formula & symmetry & method & reflectance (450 nm) [%] & reflectance (550 nm) [%] & reflectance (633 nm) [%] & reflectance (650 nm) [%] \\
\hline
hexagonal Mg$_2$Ni$_3$Ge & P6$_3$/mmc, no. 194 & DFT-r2SCAN & 48 & 53 & 61 & 62 \\
orthorhombic Ca$_2$Rh$_2$CuSi$_3$ & Amm2, no. 38 & DFT-r2SCAN & 50 & 51 & 55 & 56 \\
monoclinic Y$_4$SiSe$_2$S & P2/m, no. 10 & DFT-r2SCAN & 26 & 29 & 27 & 26 \\
monoclinic Sr$_2$PtGe$_2$ & C2/m, no. 12 & DFT-r2SCAN & 41 & 45 & 46 & 45 \\
tetragonal ZrTi$_2$Co & P4/mmm, no. 123 & DFT-r2SCAN & 55 & 57 & 57 & 58 \\
trigonal ordered Ba$_{0.25}$Sr$_{0.75}$Zn$_2$ & P3m1, no. 156 & DFT-r2SCAN & 58 & 62 & 64 & 63 \\
orthorhombic Ca$_2$CuSi & Amm2, no. 38 & DFT-r2SCAN & 36 & 44 & 48 & 47 \\
cubic MoCo$_2$Zn & Fm-3m, no. 225 & DFT-r2SCAN & 67 & 69 & 68 & 67 \\
tetragonal Ba$_3$Au$_2$Zn & P4/mmm, no. 123 & DFT-r2SCAN & 43 & 44 & 49 & 52 \\
cubic RhPdCuAl & F-43m, no. 216 & DFT-r2SCAN & 54 & 57 & 54 & 55 \\
tetragonal YMg$_8$Cu$_4$ & I4/mmm, no. 139 & DFT-r2SCAN & 63 & 64 & 63 & 64 \\
tetragonal Y$_2$MgRu$_5$B$_2$ & P4/mbm, no. 127 & DFT-r2SCAN & 40 & 48 & 61 & 62 \\
Rh2ZnGa & Fm-3m & DFT-r2SCAN & 51 & 50 & 48 & 49 \\
tetragonal Y$_3$Ir$_2$Zn & P4/mmm, no. 123 & DFT-r2SCAN & 36 & 46 & 57 & 60 \\
tetragonal LaPd$_4$Pt$_2$ & I4/mmm, no. 139 & DFT-r2SCAN & 52 & 52 & 55 & 55 \\
Nb6IrAu & Pm-3 & DFT-r2SCAN & 67 & 65 & 67 & 68 \\
orthorhombic La$_2$RhPt$_7$Ge & Amm2, no. 38 & DFT-r2SCAN & 54 & 59 & 63 & 63 \\
rhombohedral Ta$_6$Zn$_7$ & R-3m, no. 166 & DFT-r2SCAN & 49 & 53 & 57 & 57 \\
cubic YBe$_{13}$ & Fm-3c, no. 226 & DFT-r2SCAN & 44 & 49 & 48 & 48 \\
hexagonal Bi$_3$OTe$_3$ & P6$_3$/m, no. 176 & r2SCAN+rVV10 & 62 & 58 & 55 & 55 \\
tetragonal Gd$_2$VZnAs$_2$O$_2$ & P-4m2, no. 115 & DFT-r2SCAN & 31 & 26 & 24 & 24 \\
monoclinic Pd$_6$Ag$_5$Sn & P2/m, no. 10 & DFT-r2SCAN & 54 & 58 & 63 & 63 \\
CaLaAuSi3 & Fmmm & DFT-r2SCAN & 43 & 47 & 42 & 42 \\
Sc6Rh2Al & Immm & DFT-r2SCAN & 49 & 53 & 56 & 56 \\